Simulation summary

Crystal & Symmetry & Case & Method & Remark & Result \\
\hline
N3TaVZr & P-6, no. 174 & cell parameters taken from TaNbVN3 & optB88-vdW & - & calculated band gap 0.00 eV \\
Cd3HgS3Te & R3m, no. 160 & - & WC & doubtful: it includes the strain energy of another functional's geometry & formation energy -0.44 eV per atom \\